crystal, symmetry, method, softest optical mode frequency at q = 0 (negative if unstable) [cm⁻¹]
CdHgSe2, "P-4m2, no. 115", PET-OMAD-S (machine-learned potential), 26.07